First-principles data

Formula, System, Method, Remark, Result
the reaction SiH3Cl* → SiH3* + Cl* on Si-terminated tetragonal WSi2(112) precovered with 12.9 O per nm², 1.24 nm² cell, harmonic transition-state theory on optB88-vdW//rev-vdW-DF2, the same calculation in rev-vdW-DF2 missed its lab check on clean surfaces' barriers; the surface itself rearranges; it may split as it lands; may include a further rebuilding of the surface, log10 of the forward rate constant in s⁻¹ at 200 °C -4.9; log10 of the forward rate constant in s⁻¹ at 300 °C -1.9; log10 of the forward rate constant in s⁻¹ at 400 °C 0.1
the reaction Si2H6* → SiH3SiH2* + H* on Rh(111) precovered with 2.5 Me-amd per nm², "1.57 nm² cell, Me-amd: N,N'-dimethylacetamidinate", harmonic transition-state theory on optB88-vdW//rev-vdW-DF2, the same calculation in rev-vdW-DF2 missed its lab check on clean surfaces' barriers; it may split as it lands; the saddle has no imaginary mode on a rigid slab; the saddle is mainly another motion than the bond's breaking; further bonds break past the saddle, log10 of the forward rate constant in s⁻¹ at 200 °C 9.4; log10 of the forward rate constant in s⁻¹ at 300 °C 9.8; log10 of the forward rate constant in s⁻¹ at 400 °C 10.0
SiH4* + Cl* → SiH3* + HCl* on Ir(111) (7.8 Cl/nm² precoverage), 1.03 nm² of surface per periodic cell, harmonic transition-state theory on optB88-vdW//rev-vdW-DF2, "the same calculation in rev-vdW-DF2 missed its lab check on clean surfaces' barriers; a pose with a barely broken bond is lower; an adsorbed state may be short-lived; only a state on top of the layer, and a chemisorbed one may have been missed; it may split as it lands; the search may have missed a lower arrangement of the layer; only an estimate, as no saddle converged", "log10 of the forward rate coefficient in s⁻¹ per surface site at 200 °C, for unit coverages of the reactants 13.0; log10 of the forward rate coefficient in s⁻¹ per surface site at 300 °C, for unit coverages of the reactants 13.1; log10 of the forward rate coefficient in s⁻¹ per surface site at 400 °C, for unit coverages of the reactants 12.6"
reaction Ru(cymene)* + O* → Ru* + cyclo[C(CH(CH3)2)CHCHC(CH3)(O)CHCH]* on Ru(10-15), cymene: p-cymene, harmonic transition-state theory on rev-vdW-DF2, "this method missed its lab check on barriers; an adsorbate's ring lies on the surface, and has nearly left its metal; only an estimate, as no saddle converged", "log10 of the forward rate coefficient in s⁻¹ per surface site at 200 °C, for unit coverages of the reactants -19.2; log10 of the forward rate coefficient in s⁻¹ per surface site at 300 °C, for unit coverages of the reactants -13.7; log10 of the forward rate coefficient in s⁻¹ per surface site at 400 °C, for unit coverages of the reactants -9.8"
elementary step HCOOH* → HCOO* + H* on Mo(321) precovered with 2.4 cyclopentadienyl groups per nm², 1.67 nm² of surface per periodic cell, harmonic transition-state theory on r²SCAN+rVV10//rev-vdW-DF2, the same calculation in rev-vdW-DF2 missed its lab check on clean surfaces' barriers; the layer has a lower arrangement that the search missed, "log10 of the forward rate constant in s⁻¹ at 200 °C 11.8; log10 of the forward rate constant in s⁻¹ at 300 °C 12.0; log10 of the forward rate constant in s⁻¹ at 400 °C 12.2; 300 °C reverse rate constant per site at unit coverages, log10(k/s⁻¹) -1.1"
SiH2N(CH3)2–H bond-breaking step SiH3N(CH3)2* → SiH2N(CH3)2* + H* on Si-terminated NbSi2(10-12) with 3.9 N(CH3)2 nm⁻² preadsorbed, 1.53 nm² of surface per periodic cell, harmonic transition-state theory on rev-vdW-DF2, "this method missed its lab check on clean surfaces' barriers; an adsorbed state may be short-lived; the layer rearranges into a higher form than its reference, and a lower one may exist; getting through the layer probably has a higher barrier; no saddle, as the path falls straight to the products; may be too fast, as any rise to the separated fragments isn't counted", log10 of the forward rate constant in s⁻¹ at 200 °C 11.0; log10 of the forward rate constant in s⁻¹ at 300 °C 10.8; log10 of the forward rate constant in s⁻¹ at 400 °C 10.6
"Si3H8* → SiH3SiH2SiH2* + H* step on Si-terminated CoSi2(111) at a 1,4-diisopropyl-1,4-diazabutadiene (iPr-dad) precoverage of 0.7 nm⁻²", "1.49 nm² cell, iPr-dad: 1,4-diisopropyl-1,4-diazabutadiene", harmonic transition-state theory on r²SCAN+rVV10//rev-vdW-DF2, the same calculation in rev-vdW-DF2 missed its lab check on clean surfaces' barriers, "log10 of the forward rate constant in s⁻¹ at 200 °C 9.1; log10 of the forward rate constant in s⁻¹ at 300 °C 9.7; log10 of the forward rate constant in s⁻¹ at 400 °C 10.1; log10 of the reactive sticking probability at 300 °C, assuming no blocking by the layer -1.7"
reaction Cu(hfac)(cod)* + H* → Cu(cod)* + Hhfac* on Al-terminated θ-CuAl2(001) precovered with 13.7 H per nm², "1.83 nm² cell, Hhfac: hexafluoroacetylacetone (enol), cod: 1,5-cyclooctadiene, hfac: hexafluoroacetylacetonate", harmonic transition-state theory on optB88-vdW//rev-vdW-DF2, "the same calculation in rev-vdW-DF2 missed its lab check on clean surfaces' barriers; the surface itself rearranges; the layer rearranges into a higher form than its reference, and a lower one may exist; an adsorbed state may be short-lived; it may split as it lands; may include a further rebuilding of the surface; only an estimate, as no saddle converged; may be too fast, as any rise to the separated fragments isn't counted", "log10 of the forward rate coefficient in s⁻¹ per surface site at 200 °C, for unit coverages of the reactants -11.4; log10 of the forward rate coefficient in s⁻¹ per surface site at 300 °C, for unit coverages of the reactants -7.1; log10 of the forward rate coefficient in s⁻¹ per surface site at 400 °C, for unit coverages of the reactants -4.1"
the reaction SiH3SiH* → SiH3* + SiH* on Si-terminated ZrSi2(021) (axes c < a < b), -, harmonic transition-state theory on r²SCAN+rVV10//rev-vdW-DF2, "the same calculation in rev-vdW-DF2 missed its lab check on barriers; a bond is so stretched that an adsorbate may be little more than its pieces; the barrier may be far too high, as the path may not begin at the reactant's lowest pose; the path may not begin at the reactant's pose", log10 of the forward rate constant in s⁻¹ at 200 °C 7.4; log10 of the forward rate constant in s⁻¹ at 300 °C 8.4; log10 of the forward rate constant in s⁻¹ at 400 °C 9.1
"AlHI* → AlH* + I* step on the (001) face of Al/Cu-terminated η2-CuAl, indexed with b < c < a", -, harmonic transition-state theory on rev-vdW-DF2, this method missed its lab check on barriers, "log10 of the forward rate constant in s⁻¹ at 200 °C 9.6; log10 of the forward rate constant in s⁻¹ at 300 °C 10.1; log10 of the forward rate constant in s⁻¹ at 400 °C 10.4; 300 °C reverse rate constant per site at unit coverages, log10(k/s⁻¹) 8.3"
"splitting of surface-bound SiFI2 into surface-bound SiI2 and one fluorine adatom on the nickel/silicon-terminated (010) face of NiSi (b the shortest axis, c the longest)", -, harmonic transition-state theory on optB88-vdW//rev-vdW-DF2, the same calculation in rev-vdW-DF2 missed its lab check on barriers; further bonds break past the saddle, "log10 of the forward rate constant in s⁻¹ at 200 °C 7.5; log10 of the forward rate constant in s⁻¹ at 300 °C 8.4; log10 of the forward rate constant in s⁻¹ at 400 °C 9.0; 300 °C reverse rate constant per site at unit coverages, log10(k/s⁻¹) 2.5"
elementary step HfI3* → HfI2* + I* at the Hf/N-terminated (100) surface of HfN, -, harmonic transition-state theory on RPBE//rev-vdW-DF2, -, "log10 of the forward rate constant in s⁻¹ at 200 °C 10.0; log10 of the forward rate constant in s⁻¹ at 300 °C 10.4; log10 of the forward rate constant in s⁻¹ at 400 °C 10.7; 300 °C reverse rate constant per site at unit coverages, log10(k/s⁻¹) 7.8"